DFT results

When P-3m1 CaI2(0001) on P63/mmc MoSe2(0001) is calculated with r2SCAN+rVV10 with HSE06 band edges, the VBO (CaI$_2$ − MoSe$_2$) is -1.45 eV and the CBO (CaI$_2$ − MoSe$_2$) is 1.43 eV.

When P63mc BeO(10-10) on Fm-3m CaTe(100), fit 2 is calculated with r2SCAN+rVV10 with HSE06 band edges, the VBO (BeO − CaTe) is -4.13 eV and the CBO (BeO − CaTe) is 3.44 eV.

We ran r2SCAN+rVV10 with HSE06 band edges on the monoclinic Nb$_2$O$_5$(001)/orthorhombic AgCu$_2$PS$_4$(010) interface and found that its VBO (Nb$_2$O$_5$ − AgCu$_2$PS$_4$) is -2.85 eV and its CBO (Nb$_2$O$_5$ − AgCu$_2$PS$_4$) is -1.23 eV.

When Fd-3m Ge(111) on Pnma SnS(100) is calculated with r2SCAN+rVV10 with HSE06 band edges, the VBO (Ge − SnS) is 0.683 eV and the CBO (Ge − SnS) is 0.125 eV.

When the tetragonal Ca$_2$ZnN$_2$(001)/hexagonal MoTe$_2$(0001) interface is calculated with r2SCAN+rVV10 with HSE06 band edges, the VBO (Ca$_2$ZnN$_2$ − MoTe$_2$) is 0.499 eV and the CBO (Ca$_2$ZnN$_2$ − MoTe$_2$) is 0.890 eV.

When the cubic InP(110)/tetragonal Ba$_2$CaWO$_6$(112) interface is calculated with r2SCAN+rVV10 with HSE06 band edges, the VBO (InP − Ba$_2$CaWO$_6$) is 2.73 eV and the CBO (InP − Ba$_2$CaWO$_6$) is -0.134 eV.

We ran r2SCAN+rVV10 with HSE06 band edges on the cubic Ge(110)/orthorhombic SrHfO$_3$(010) interface, lattice match 4 and found that its VBO (Ge − SrHfO$_3$) is 3.61 eV and its CBO (Ge − SrHfO$_3$) is -1.46 eV. Experiment gives the interface of SrHfO3 with Ge a valence band offset of 3.27 eV (Ge's edge is the higher).

When the orthorhombic LaYO$_3$(100)/tetragonal BaTiO$_3$(110) interface is calculated with r2SCAN+rVV10 with HSE06 band edges, the VBO (LaYO$_3$ − BaTiO$_3$) is -0.362 eV and the CBO (LaYO$_3$ − BaTiO$_3$) is 2.71 eV.

We ran r2SCAN+rVV10 with HSE06 band edges on the tetragonal K$_2$MgH$_4$(001)/cubic InP(100) interface, lattice match 2 and found that its VBO (K$_2$MgH$_4$ − InP) is -2.05 eV and its CBO (K$_2$MgH$_4$ − InP) is 1.18 eV.

When the rhombohedral GeSb$_2$Te$_4$(0001)/monoclinic In$_2$Ge$_2$O$_7$(010) interface is calculated with r2SCAN+rVV10 with HSE06 band edges, the VBO (GeSb$_2$Te$_4$ − In$_2$Ge$_2$O$_7$) is 2.78 eV and the CBO (GeSb$_2$Te$_4$ − In$_2$Ge$_2$O$_7$) is -0.868 eV.

We ran r2SCAN+rVV10 with HSE06 band edges on the orthorhombic SrCaGe(001)/tetragonal Sr$_4$P$_2$O(101) interface and found that its VBO (SrCaGe − Sr$_4$P$_2$O) is 1.11 eV and its CBO (SrCaGe − Sr$_4$P$_2$O) is 0.0632 eV.

We ran r2SCAN+rVV10 with HSE06 band edges on the monoclinic Ba$_2$TiO$_4$(10$\bar{1}$)/cubic NbRuSb(110) interface and found that its VBO (Ba$_2$TiO$_4$ − NbRuSb) is -3.64 eV and its CBO (Ba$_2$TiO$_4$ − NbRuSb) is 1.13 eV.

When Pbam PbZrO3(001) on P4mm BaTiO3(110), fit 2 is calculated with r2SCAN+rVV10 with HSE06 band edges, the VBO (PbZrO$_3$ − BaTiO$_3$) is 1.76 eV and the CBO (PbZrO$_3$ − BaTiO$_3$) is 2.01 eV.

When the cubic CdS(100)/tetragonal SrTiN$_2$(001) interface is calculated with r2SCAN+rVV10 with HSE06 band edges, the VBO (CdS − SrTiN$_2$) is -1.33 eV and the CBO (CdS − SrTiN$_2$) is -1.14 eV.

When the monoclinic Cu$_2$SnS$_3$(010)/tetragonal Si$_3$Ge(112) [diamond structure (110)] interface is calculated with r2SCAN+rVV10 with HSE06 band edges, the VBO (Cu$_2$SnS$_3$ − Si$_3$Ge) is -0.108 eV and the CBO (Cu$_2$SnS$_3$ − Si$_3$Ge) is -0.330 eV.

We ran r2SCAN+rVV10 with HSE06 band edges on the orthorhombic SnWO$_4$(100)/monoclinic HfZrO$_4$(10$\bar{2}$) [ferroelectric hafnia (210)] interface, lattice match 4 and found that its VBO (SnWO$_4$ − HfZrO$_4$) is 2.20 eV and its CBO (SnWO$_4$ − HfZrO$_4$) is -1.75 eV.